First-principles data

1. Fe2CuPdTe8 (space group C2/m): PBEsol mean distance between the copper site and the 6 closest atoms 2.675 Å
2. ordered CuSn1.5Ge0.5Te3 (space group C2/m): r²SCAN mean distance between the copper site and the 6 closest atoms 2.853 Å
3. CuOF (space group C2/m): r²SCAN mean distance between the copper site and the 6 closest atoms 2.199 Å